RuCoAl (Cmcm) / HSE12 / density of states N(E) averaged over approximately EF ± 0.2 eV 0.239 states/eV per atom / spin polarisation near the Fermi level -3.37 % / maximum site-projected spin moment 2.330 Bohr magnetons
hexagonal La2Ni2I (lanthanum nickel iodide) (P-6m2, hexagonal) / HSE06 / density of states N(E) averaged over approximately EF ± 0.2 eV 0.525 states/eV per atom
tetragonal La2Co2AlSi (lanthanum cobalt aluminum silicide) (P4mm, tetragonal) / LDA (VWN) / density of states N(E) averaged over approximately EF ± 0.2 eV 0.714 states/eV per atom
HfZr2TiN4 (Cmmm) / HSE06 / density of states N(E) averaged over approximately EF ± 0.2 eV 0.273 states/eV per atom
L12 PtNi3 (Pm-3m, cubic), -1% equibiaxial strain in (110) / WC / density of states N(E) averaged over approximately EF ± 0.2 eV 1.643 states/eV per atom / Fermi-surface average of vF 2.520 10⁵ m/s / spin polarisation near the Fermi level -59.91 % / maximum site-projected spin moment 0.688 Bohr magnetons
tetragonal Hf3VC4 (hafnium vanadium carbide) (I4/mmm, tetragonal), using the Hf3TaC4 cell parameters / LDA / density of states N(E) averaged over approximately EF ± 0.2 eV 0.383 states/eV per atom
hexagonal Pd2Cu intermetallic (P63/mmc, hexagonal) / PBEsol / density of states N(E) averaged over approximately EF ± 0.2 eV 1.068 states/eV per atom / direction-averaged Drude plasma frequency 6.444 eV / intraband plasma energy for polarisation parallel to the basal plane 6.928 eV / c-axis Drude plasma frequency 5.348 eV / bulk resistivity × MFP, directional mean 6.142 10⁻¹⁶ Ω m² / ab-plane ρ × λ 5.341 10⁻¹⁶ Ω m²
Ag5Y (P4/mmm) / BEEF-vdW / density of states N(E) averaged over approximately EF ± 0.2 eV 0.423 states/eV per atom
cubic LiPdP (lithium palladium phosphide) (F-43m, cubic), using the CuPdP cell parameters / rMS-RPBEl / density of states N(E) averaged over approximately EF ± 0.2 eV 0.500 states/eV per atom / Fermi-surface average of vF 7.469 10⁵ m/s
infinite-layer SrCuO2 (P4/mmm), +1.2% uniaxial strain along [110] / AM05 / density of states N(E) averaged over approximately EF ± 0.2 eV 0.181 states/eV per atom / Fermi-surface average of vF 6.696 10⁵ m/s
hexagonal Mg6PtGa2 intermetallic (P-62m, hexagonal) / HSE06 / density of states N(E) averaged over approximately EF ± 0.2 eV 0.291 states/eV per atom
tetragonal Ti3Si (titanium silicide) (I4/mmm, tetragonal) / HSE06 / density of states N(E) averaged over approximately EF ± 0.2 eV 0.581 states/eV per atom / Fermi-surface average of vF 3.656 10⁵ m/s
rhombohedral Nb2GaC (niobium gallium carbide) (R-3m, rhombohedral) / PBEsol / density of states N(E) averaged over approximately EF ± 0.2 eV 0.437 states/eV per atom / Fermi-surface average of vF 4.879 10⁵ m/s / direction-averaged Drude plasma frequency 4.895 eV / intraband plasma energy for polarisation parallel to the basal plane 4.894 eV / c-axis Drude plasma frequency 4.896 eV / bulk resistivity × MFP, directional mean 11.79 10⁻¹⁶ Ω m²
monoclinic Zr4P2Se3S (Pm, monoclinic), ε = -2.25% along [100], all other strain components zero / r2SCAN+D3(BJ) (remark: doubtful) / density of states N(E) averaged over approximately EF ± 0.2 eV 0.324 states/eV per atom
CaZnAl (P-62m) / r2SCAN+SOC / density of states N(E) averaged over approximately EF ± 0.2 eV 0.406 states/eV per atom
trigonal CaCu2As2 (calcium copper arsenide) (P-3m1, trigonal) / MS2 / density of states N(E) averaged over approximately EF ± 0.2 eV 0.539 states/eV per atom
trigonal Ti2PtS4Se2 (P3m1, trigonal) / rSCAN / density of states N(E) averaged over approximately EF ± 0.2 eV 0.136 states/eV per atom
PdAg (Fd-3m) / revTPSS (remark: doubtful) / density of states N(E) averaged over approximately EF ± 0.2 eV 0.517 states/eV per atom
cubic PtIn4 intermetallic (Pm-3m, cubic) / r2SCAN / density of states N(E) averaged over approximately EF ± 0.2 eV 0.528 states/eV per atom
orthorhombic Hf2Ti2CN (Cmmm, orthorhombic) / PBEsol / density of states N(E) averaged over approximately EF ± 0.2 eV 0.537 states/eV per atom / GH 118.9 GPa / VRH Young's modulus 297.7 GPa / direction-averaged Drude plasma frequency 3.702 eV / bulk resistivity × MFP, directional mean 14.13 10⁻¹⁶ Ω m² / VRH Poisson's ratio 0.252
MgCdInBi (Pmmm), -1.6% uniaxial strain along [001] / HSE06 / density of states N(E) averaged over approximately EF ± 0.2 eV 0.344 states/eV per atom / Fermi-surface average of vF 9.999 10⁵ m/s
LuRuIn5 (P4/mmm) / WC / density of states N(E) averaged over approximately EF ± 0.2 eV 0.399 states/eV per atom
HfNbInAl (P4mm) / WC+SOC / density of states N(E) averaged over approximately EF ± 0.2 eV 0.487 states/eV per atom / Fermi-surface average of vF 4.004 10⁵ m/s
TiW2CN2 (Cm) / BEEF-vdW / density of states N(E) averaged over approximately EF ± 0.2 eV 0.103 states/eV per atom